We ran HSE06 on Hf on In's site next to a vacancy of Zn in InGaZnO4 (P2/m) (Ga and Zn ordered in rows, charge 0, spin 1/2, on the In site with 6 O at a mean 2.19 Å, about C1 symmetry, nucleus: O with 1 Hf at 2.00 Å and 2 In at 2.11 Å, 3.06 Å from the atom with the most spin) (remark: this charge is never the stable one; the sign means little, as η is near 1) and found that its oxygen-17 quadrupole coupling constant (QCC) is 3.27 MHz and its asymmetry parameter η is 0.95.
We ran r2SCAN on HSE06 geometries on N on O's site next to interstitial Cu in alpha-quartz SiO2 (P3221) (charge +2, spin 1, about C1 symmetry, nucleus: O with 2 Si at 1.63 to 1.67 Å, 3.46 Å from the atom with the most spin) (remark: the sign means little, as η is near 1) and found that its oxygen-17 quadrupole coupling constant (QCC) is -4.47 MHz.
When aluminum-site phosphorus in sapphire (Al2O3) (charge -1, spin 1/2, about C3 symmetry, nucleus: O with 3 Al at 1.78 to 1.88 Å, 2.62 Å from the atom with the most spin, mean of 3 alike) is calculated with r2SCAN on HSE06 geometries, the oxygen-17 quadrupole coupling constant (QCC) is 2.92 MHz and the local spin population from Voronoi analysis is 0.030 electrons.
When hafnium-site cobalt in monoclinic HfO2 (charge -1, spin 2, about C1 symmetry, nucleus: O with 3 Hf at 2.10 to 2.19 Å and 1 Co at 2.31 Å, 2.31 Å from the atom with the most spin) is calculated with r2SCAN on HSE06 geometries, the oxygen-17 quadrupole coupling constant (QCC) is -1.32 MHz and the local spin population from Voronoi analysis is 0.051 electrons.
When a missing oxygen atom in zircon-type HfSiO4 (charge +1, spin 1/2, about Cs symmetry, nucleus: O with 1 Si at 1.66 Å and 2 Hf at 2.14 to 2.26 Å, 3.88 Å from the atom with the most spin) is calculated with DD-PBE0 on HSE06 geometries (remark: this charge is never the stable one; the sign means little, as η is near 1), the oxygen-17 quadrupole coupling constant (QCC) is 3.77 MHz.
We ran r2SCAN on HSE06 geometries on oxygen-site phosphorus in periclase (MgO) (charge +2, spin 1/2, about C2 symmetry, nucleus: O with 1 P at 1.74 Å and 4 Mg at 2.07 to 2.26 Å, 1.74 Å from the atom with the most spin) (remark: this charge is never the stable one) and found that its oxygen-17 quadrupole coupling constant (QCC) is -8.88 MHz and its local spin population from Voronoi analysis is 0.043 electrons.
When zinc-site arsenic in wurtzite ZnO (charge +2, spin 1/2, about C3v symmetry, nucleus: O with 1 As at 1.79 Å and 3 Zn at 2.16 Å, 1.79 Å from the atom with the most spin) is calculated with r2SCAN on HSE06 geometries (remark: this charge is never the stable one), the oxygen-17 quadrupole coupling constant (QCC) is -6.29 MHz and the local spin population from Voronoi analysis is 0.057 electrons.
When La on Zr's site in monoclinic ZrO2 (P21/c) (charge +2, spin 3/2, about C1 symmetry, nucleus: O with 1 O at 2.10 Å and 4 Zr at 2.22 to 2.45 Å, 7.07 Å from the atom with the most spin) is calculated with r2SCAN on HSE06 geometries (remark: a lower, rearranged state exists), the oxygen-17 quadrupole coupling constant (QCC) is -6.69 MHz and the local spin population from Voronoi analysis is 0.430 electrons.
We ran r2SCAN on HSE06 geometries on titanium-site copper in anatase TiO2 (I4_1/amd) (charge 0, spin 3/2, about C2v symmetry, nucleus: O with 2 Ti at 1.90 to 1.94 Å and 1 Cu at 1.99 Å, 1.99 Å from the atom with the most spin, mean of 2 alike) (remark: a lower, rearranged state exists) and found that its oxygen-17 quadrupole coupling constant (QCC) is -3.72 MHz and its local spin population from Voronoi analysis is 0.131 electrons.
When a vacancy of O in rutile GeO2 (P42/mnm) (charge +1, spin 1/2, about C2v symmetry, nucleus: O with 3 Ge at 1.85 to 1.95 Å, 3.35 Å from the atom with the most spin, mean of 4 alike) is calculated with r2SCAN on HSE06 geometries (remark: this charge is never the stable one), the oxygen-17 quadrupole coupling constant (QCC) is 7.31 MHz and the local spin population from Voronoi analysis is 0.019 electrons.
When a nitrogen–vacancy defect pair (N_O–v_O) in beta-Ga2O3 (C2/m) (charge 0, spin 1/2, on the O site with 3 Ga at a mean 1.91 Å and the O site with 4 Ga at a mean 2.01 Å, about Cs symmetry, nucleus: O with 3 Ga at 1.84 to 1.94 Å, 3.48 Å from the atom with the most spin, mean of 2 alike) is calculated with r2SCAN on HSE06 geometries (remark: this charge is never the stable one), the oxygen-17 quadrupole coupling constant (QCC) is 6.50 MHz and the local spin population from Voronoi analysis is 0.012 electrons.
When a magnesium–vacancy defect pair (Mg_In–v_In) in c-In2O3 (charge -1, spin 1/2, on the In site with 6 O at a mean 2.18 Å and the In site with 6 O at a mean 2.19 Å, about C1 symmetry, nucleus: O with 1 O at 1.31 Å and 2 In at 2.42 to 2.49 Å, 1.31 Å from the atom with the most spin) is calculated with r2SCAN on HSE06 geometries, the oxygen-17 quadrupole coupling constant (QCC) is -14.0 MHz and the local spin population from Voronoi analysis is 0.439 electrons.
When hafnium-site copper in ZrHfO4 (Pc) (polar orthorhombic phase, Hf and Zr in alternate (001) planes, charge -2, spin 1/2, about C1 symmetry, nucleus: O with 1 Cu at 1.99 Å, 1 Hf at 2.08 Å and 1 Zr at 2.09 Å, 1.99 Å from the atom with the most spin, mean of 2 alike) is calculated with r2SCAN on HSE06 geometries (remark: the sign means little, as η is near 1), the oxygen-17 quadrupole coupling constant (QCC) is -2.78 MHz.